Ca2Au4SnGe3 [#115]; r2SCAN; germanium 4s occupation number per atom 1.7; mean energy of the filled germanium 4s states measured from the Fermi level -8.64 eV; germanium 4p occupation number per atom 3.3; mean energy of the filled germanium 4p states measured from the Fermi level -3.35 eV
HfZrAuZn [#38]; r2SCAN; resistivity–mean free path product along the worst axis 29.1 ×10⁻¹⁶ Ω m²
buetschliite-type K2Mn(SeO3)2; r²SCAN+U; hole effective mass mh* in the (001) plane 1.7 m0; mh* (∥ c) 10 m0
Zr2Pd9Ag [#123]; r2SCAN; real part of the dielectric function at 633 nm 20; imaginary dielectric function ε2(633 nm) 38